(1̄11) crystal plane of beta-phase ZrF₄, as a surface, reaction Zr* + 4 F* + 2 Zn(C2H5)2(g) → Zr vacancy + ZrF2(C2H5)2(g) + 2 ZnF(C2H5)(g) at a top Zr atom (originally bonded to 6 F), 1.80 nm^2 surface supercell
functional: rev-vdW-DF2//r²SCAN+rVV10
remark: r2SCAN+rVV10 missed its lab check on which materials etch
overall reaction energy, normalized per atom removed: 4.39 eV

YF₃ surface with (010) orientation, reaction Y* + 3 F* + pyridine(g) → Y vacancy + YF3(py)(g) (py = pyridine) at a top Y atom (originally bonded to 8 F), 1.66 nm^2 surface supercell
functional: ωB97M-V//r²SCAN+rVV10
remark: not checked against measurements
overall reaction energy, normalized per atom removed: 5.20 eV

ScF₃(100), fivefold site, reaction Sc* + 3 F* + 2 Al(CH3)3(g) → Sc vacancy + ScF(CH3)2(g) + 2 AlF(CH3)2(g) at a top Sc atom (originally bonded to 5 F), 1.62 nm^2 surface supercell
functional: HSE06-D3(BJ)//r²SCAN+rVV10
remark: r2SCAN+rVV10 missed its lab check on which materials etch; the vacancy's form may be peculiar to r2SCAN+rVV10
overall reaction energy, normalized per atom removed: 6.88 eV

CoCl₂ bulk (space group R-3m), etch reaction CoCl2(s) + 2 Hhfac(g) → Co(hfac)2(g) + 2 HCl(g)
functional: r²SCAN+rVV10
remark: another spin state is close in energy
overall reaction energy, normalized per atom removed: 1.45 eV

amorphous-phase GaF₃, reaction Ga* + 3 F* + 2 SiCl4(g) → Ga vacancy + GaFCl2(g) + 2 SiFCl3(g) at a top Ga atom (originally bonded to 5 F), 1.39 nm^2 surface supercell
functional: r²SCAN+rVV10
remark: this method missed its lab check on which materials etch; one site of one small amorphous model
overall reaction energy, normalized per atom removed: 1.22 eV

amorphous AlOF, reaction Al* + 3 F* + 2 Si(CH3)3(OCH3)(g) → Al vacancy + AlF(OCH3)2(g) + 2 SiF(CH3)3(g) at a top Al atom (originally bonded to 4 F and 2 O), in a rebuilt form of the surface, 1.39 nm² cell
functional: HSE06-D3(BJ)//r²SCAN+rVV10
remark: r2SCAN+rVV10 missed its lab check on which materials etch; one site of one small amorphous model
overall reaction energy, normalized per atom removed: 5.21 eV

chlorinated (1̄11) facet of m-HfO₂ carrying 9.2 Cl per square nanometre, reaction Hf* + 4 Cl* + 4 HI(g) → Hf vacancy + HfI4(g) + 4 HCl(g) at a top Hf atom (originally bonded to 4 O and 3 Cl), 1.31 nm^2 surface supercell
functional: HSE06-D3(BJ)//r²SCAN+rVV10
remark: r2SCAN+rVV10 missed its lab check on which materials etch; includes the strain of a crowded layer; may include a rearrangement of the surface
overall reaction energy, normalized per atom removed: 2.21 eV

LiF bulk (space group Fm-3m), etch reaction LiF(s) + CH4(g) → Li(CH3)(g) + HF(g)
functional: r²SCAN+rVV10
overall reaction energy, normalized per atom removed: 5.67 eV

HfF₄ surface with (100) orientation, reaction Hf* + 4 F* + CH3OH(g) → Hf vacancy + HfF3(OCH3)(g) + HF(g) at a top Hf atom (originally bonded to 6 F), 1.52 nm^2 surface supercell
functional: r²SCAN+rVV10
remark: this method missed its lab check on which materials etch
overall reaction energy, normalized per atom removed: 4.01 eV

fluorinated β-Ga₂O₃(010) with 11.6×10¹⁴ F/cm², reaction Ga* + 3 F* + 3 HCl(g) → Ga vacancy + GaCl3(g) + 3 HF(g) at a top Ga atom (originally bonded to 3 F and 2 O), 1.37 nm^2 surface supercell
functional: r²SCAN+rVV10
remark: this method missed its lab check on which materials etch; the surface is metastable, as it has a lower form
overall reaction energy, normalized per atom removed: 3.83 eV

(111) surface of iridium with one adatom, reaction Ir* + 2 Hhfac(g) → Ir(hfac)2(g) + H2(g) at the added Ir atom (originally bonded to 3 Ir), 1.59 nm^2 surface supercell
functional: RPBE//r²SCAN+rVV10
remark: not checked against measurements; its electronic state is in doubt
overall reaction energy, normalized per atom removed: 0.64 eV

InF₃ bulk (space group R-3c), etch reaction InF3(s) + 2 PMe3(g) → InF3(PMe3)2(g)
functional: RPBE//r²SCAN+rVV10
remark: only r2SCAN+rVV10 has a lab check's verdict
overall reaction energy, normalized per atom removed: 0.01 eV

amorphous Al₂O₃ with 7.2 F/nm², reaction Al* + 3 F* + 2 Si(CH3)3(OCH3)(g) → Al vacancy + AlF(OCH3)2(g) + 2 SiF(CH3)3(g) at a top Al atom (originally bonded to 2 O and 2 F), 1.11 nm^2 surface supercell
functional: HSE06-D3(BJ)//r²SCAN+rVV10
remark: r2SCAN+rVV10 missed its lab check on which materials etch; one patch of a glass that a learned potential made; the surface is metastable, as it has a lower form
overall reaction energy, normalized per atom removed: 3.15 eV

bare (100) facet of MgO, reaction Mg* + 2 HCl(g) + NH3(g) → Mg vacancy holding 2 H + MgCl2(NH3)(g) at a top Mg atom (originally bonded to 5 O), 1.41 nm^2 surface supercell
functional: r²SCAN+rVV10
remark: not checked against measurements
overall reaction energy, normalized per atom removed: -0.26 eV

fluorinated anatase TiO₂(101) carrying 10.3 F/nm², reaction Ti* + 4 F* + 4 Hacac(g) → Ti vacancy + Ti(acac)4(g) + 4 HF(g) at a top Ti atom (originally bonded to 4 O and 2 F), 1.16 nm^2 surface supercell
functional: RPBE//r²SCAN+rVV10
remark: r2SCAN+rVV10 missed its lab check on which materials etch
overall reaction energy, normalized per atom removed: 4.43 eV

ZrO₂ bulk (space group P21/c), etch reaction ZrO2(s) + 4 Hhfac(g) → Zr(hfac)4(g) + 2 H2O(g)
functional: HSE06-D3(BJ)//r²SCAN+rVV10
remark: only r2SCAN+rVV10 has a lab check's verdict
overall reaction energy, normalized per atom removed: -0.24 eV

(111) surface of copper with one adatom, reaction Cu* + HCl(g) + PMe3(g) → CuCl(PMe3)(g) + 0.5 H2(g) at the added Cu atom (originally bonded to 3 Cu), 1.37 nm^2 surface supercell
functional: RPBE//r²SCAN+rVV10
remark: not checked against measurements
overall reaction energy, normalized per atom removed: -1.27 eV

CuCl bulk (space group F-43m), etch reaction CuCl(s) + NH3(g) → Cu(NH2)(g) + HCl(g)
functional: rev-vdW-DF2//r²SCAN+rVV10
remark: only r2SCAN+rVV10 has a lab check's verdict
overall reaction energy, normalized per atom removed: 3.42 eV

bulk NiF2 (space group P42/mnm), etch reaction NiF2(s) + Hhfac(g) → NiF(hfac)(g) + HF(g)
functional: RPBE//r²SCAN+rVV10
remark: only r2SCAN+rVV10 has a lab check's verdict
overall reaction energy, normalized per atom removed: 1.05 eV

MgF2(110), reaction Mg* + 2 F* + 2 Hhfac(g) → Mg vacancy + Mg(hfac)2(g) + 2 HF(g) at a top Mg atom (originally bonded to 5 F), 1.58 nm² cell
functional: RPBE//r²SCAN+rVV10
remark: r2SCAN+rVV10 missed its lab check on which materials etch
overall reaction energy, normalized per atom removed: 2.89 eV

ZrF₄ bulk (space group C2/c), etch reaction ZrF4(s) + 2 HCOOH(g) → ZrF2(HCOO)2(g) + 2 HF(g)
functional: RPBE//r²SCAN+rVV10
remark: only r2SCAN+rVV10 has a lab check's verdict
overall reaction energy, normalized per atom removed: 1.25 eV

bulk AlF3 (space group R-3c), etch reaction AlF3(s) + 3 C2H6(g) → Al(C2H5)3(g) + 3 HF(g)
functional: r²SCAN+rVV10
overall reaction energy, normalized per atom removed: 9.70 eV

MgCl₂ surface with (101̄4) orientation, reaction Mg* + 2 Cl* + 2 HI(g) → Mg vacancy + MgI2(g) + 2 HCl(g) at a top Mg atom (originally bonded to 5 Cl), 1.56 nm^2 surface supercell
functional: HSE06-D3(BJ)//r²SCAN+rVV10
remark: r2SCAN+rVV10 missed its lab check on which materials etch
overall reaction energy, normalized per atom removed: 3.24 eV

LaF₃ surface with (0001) orientation, reaction La* + 3 F* + 2 H2(g) → La vacancy + LaH2F(g) + 2 HF(g) at a top La atom (originally bonded to 9 F), 1.33 nm^2 surface supercell
functional: ωB97M-V//r²SCAN+rVV10
remark: r2SCAN+rVV10 missed its lab check on which materials etch
overall reaction energy, normalized per atom removed: 11.36 eV

LaCl₃ bulk (space group P63/m), etch reaction LaCl3(s) + 2 PMe3(g) → LaCl3(PMe3)2(g)
functional: HSE06-D3(BJ)//r²SCAN+rVV10
remark: only r2SCAN+rVV10 has a lab check's verdict
overall reaction energy, normalized per atom removed: 1.28 eV

fluorinated monoclinic ZrO₂(1̄11) surface at a F coverage of 18.0 nm⁻², reaction Zr* + 4 F* + Si(CH3)3(OCH3)(g) → Zr vacancy + ZrF3(OCH3)(g) + SiF(CH3)3(g) at a top Zr atom (originally bonded to already come out onto the surface, 6.4 Å from its site, and has 6 F), after surface restructuring, in a cell of 1.33 nm²
functional: rev-vdW-DF2//r²SCAN+rVV10
remark: r2SCAN+rVV10 missed its lab check on which materials etch; the surface has many rebuilt forms, and lower ones may exist; the surface is metastable, as it has a lower form
overall reaction energy, normalized per atom removed: 1.85 eV

ZnF₂(110) with a single extra ZnF₂ formula unit, reaction Zn* + 2 F* + 2 HCl(g) → ZnCl2(g) + 2 HF(g) at the added Zn atom (originally bonded to 5 F), 1.65 nm^2 surface supercell
functional: ωB97M-V//r²SCAN+rVV10
remark: r2SCAN+rVV10 missed its lab check on which materials etch
overall reaction energy, normalized per atom removed: 1.05 eV

bare bixbyite In₂O₃(111) surface, reaction In* + 3 iPrOH(g) → In vacancy holding 3 H + In(OiPr)3(g) at a top In atom (originally bonded to 5 O), 1.78 nm^2 surface supercell
functional: ωB97M-V//r²SCAN+rVV10
remark: r2SCAN+rVV10 missed its lab check on which materials etch
overall reaction energy, normalized per atom removed: 1.42 eV

MnCl₂ surface with (101̄4) orientation, reaction Mn* + 2 Cl* + CO(g) → Mn vacancy + MnCl2(CO)(g) at a top Mn atom (originally bonded to 5 Cl), 1.58 nm^2 surface supercell
functional: RPBE//r²SCAN+rVV10
remark: not checked against measurements
overall reaction energy, normalized per atom removed: 0.85 eV

CaF₂ bulk (space group Fm-3m), etch reaction CaF2(s) + HBr(g) → CaFBr(g) + HF(g)
functional: r²SCAN+rVV10
overall reaction energy, normalized per atom removed: 4.23 eV

ZnCl₂ bulk (space group Pna21), etch reaction ZnCl2(s) + CO(g) → ZnCl2(CO)(g)
functional: HSE06-D3(BJ)//r²SCAN+rVV10
remark: only r2SCAN+rVV10 has a lab check's verdict
overall reaction energy, normalized per atom removed: 1.43 eV

NiCl₂ bulk (space group R-3m), etch reaction NiCl2(s) + CO(g) → NiCl2(CO)(g)
functional: r²SCAN+rVV10
remark: another spin state is close in energy
overall reaction energy, normalized per atom removed: 1.73 eV